First-principles data

| compound | space group | functional | remark | result |
|---|---|---|---|---|
| Y3CoNi2Al3 | P-62m | r²SCAN | - | calculated band gap 0.00 eV |
| monoclinic InTaO₄(010) with a CsCl-type TbZn(100) overlayer | - | r²SCAN+rVV10 | - | shortest distance across 2.28 Å; interface dipole -0.173 eV |
| cubic CaO(100) with a cubic Mo₃Si(100) overlayer | - | r²SCAN+rVV10 | this method failed a lab check: work of separation | work of separation 1.65 J/m² |
| hexagonal K₃P(101̄0) with a rhombohedral CdCl₂(0001) overlayer | - | r²SCAN+rVV10 | - | work of separation 0.250 J/m²; shortest distance across 3.03 Å; interface dipole 1.95 eV |